Computed values

Crystal & Space group & System & Theory & Remark & Result & measured \\
\hline
Pb3S2I2 & C2/m & - & PET-MAD-S 1.6 (machine-learned potential) & - & formation energy from the elements -0.80 eV/atom & - \\
Sb2S2Te & - & 2D form, bilayer, 180° twist, S on top of S & r2SCAN+rVV10 & - & E_vac − E_CBM 4.85 eV & - \\
ZnCdAs4 & F222 & 1 + 1 superlattice & r2SCAN & - & formation energy from the elements -0.15 eV/atom & - \\
Cu3YP2 & P-3m1, #164 & - & PBEsol & - & formation energy from the elements -0.62 eV/atom & - \\
ordered HfNbCSe0.5S0.5 & P3m1, #156 & 2/2 SL & r2SCAN & - & mean atomic volume 14.7 Å³ per atom & - \\
GaAu3Ca & I4mm, #107 & - & PBEsol & - & density of electronic states g(E) within roughly 0.4 eV on either side of the Fermi level 0.390 states/eV per atom & - \\
YLuTa2N4 & P-6m2 & 2 + 2 superlattice & r2SCAN & - & formation energy from the elements -1.71 eV/atom & - \\
Cu3YAsP & P-3m1, #164 & 2/2 SL & r2SCAN & - & crystallographic density Dx 6.862 g/cc; mean distance to the closest neighbouring atom 2.503 Å; cell length a 4.021 Å; lattice constant c 13.32 Å; mean P–neighbor distance (3 nearest neighbors) 2.371 Å; mean As–neighbor distance (3 nearest neighbors) 2.440 Å & - \\
PbSnCa2AsP & Pm, #6 & 2/2 SL & PBEsol & - & computed band gap Eg 0.00 eV & - \\
Al2InNAsP & Pm, #6 & 1/1 SL & HSE06 & - & computed band gap Eg 0.32 eV & - \\
ordered AgZn0.5Cd0.5In0.5Ga0.5 & Pm, #6 & 2/2 SL & HSE06 & doubtful: the cells may differ in a second way, such as a distortion that only some of them made, so their differences needn't come from the stated change & mean atomic volume 19.2 Å³ per atom & - \\
PbFCl-type LaSeF & P4/nmm & - & r2SCAN & - & electron effective mass m* 0.47 m0 & - \\
SiS2 & - & sheet, two layers, turned 180°, S over S & HSE06+D3 & - & E_vac − E_CBM 4.78 eV & - \\
CoCrSi & P63/mmc, #194 & - & WC & - & total magnetic moment per atom 0.56 μ_B/atom & - \\
CoMnN2 & P-4m2, #115 & 4/4 SL & SevenNet-0 (machine-learned potential) & - & mean atomic volume 9.7 Å³ per atom & - \\
Zr2Si & P4/nmm & - & PET-MAD-S 1.6 (machine-learned potential) & - & formation energy from the elements -0.70 eV/atom & Zr2Si (tetragonal, I4/mcm): formation enthalpy = -208.5 kJ/mol \\